First-principles data

* ordered Cd0.2Hg0.4Zn0.4Se (space group R3m): r2SCAN+D3(BJ) electron effective mass 0.05 m0
* TlBiCl6 (space group P312): rVV10 electron effective mass 0.70 m0